According to HSE06@PBE, a 2D sheet of Al1 Ga2 In3 Se6 (in-plane ε$_{xx}$ = ε$_{yy}$ = +4.8%) (remark: doubtful) has an electron affinity of 4.63 eV.

At the LDA level, Al3 B3 N8 Sc2 [Pm] shows a mean electron effective mass of 1.17 electron masses.